{"compound": "Al8CuCoRu2", "space_group": "P4/mmm", "system": "iron on the ruthenium site (next to 8 Al and 2 Co), substitution level 1/8", "method": "MACE-MPA-0 (machine-learned potential)", "substitutional energy [eV]": 0.67}